Calculated properties

At the PW91 level, ZrHfCN (space group R3m, No. 160) shows an electronic density of states near the Fermi level (within about 0.2 eV) of 0.244 states/eV per atom and a Fermi-surface average of v_F of 8.399 10⁵ m/s.
At the DFT (PBEsol) level, Co2RuTa (space group P4/mmm, No. 123) shows an orientationally averaged ρλ figure of merit of 6.526 10⁻¹⁶ Ω m², a ρ_0λ within the basal plane of 7.042 10⁻¹⁶ Ω m², a product of resistivity and electron mean free path along the c direction of 5.691 10⁻¹⁶ Ω m², a Voigt-Reuss-Hill Poisson ratio ν_VRH of 0.287, an aggregate compressional wave velocity V_P of 5.956 km s⁻¹ and a polycrystalline shear wave velocity of 3.255 km s⁻¹.
At the DFT (PBEsol) level, CuPbCaO3 (space group Imm2, No. 44) (at 2.5 GPa) shows a cell length a of 3.365 Å, a cell length b of 3.852 Å, a cell parameter along the c axis of 12.33 Å, a theoretical density of 7.457 g/cm³, a mean NN distance of 2.081 Å and an average nearest-neighbor distance at the 7-coordinate Ca site of 2.483 Å.
According to PBE+SOC, niningerite (MgS) has a calculated minimum direct band gap of 3.590 eV.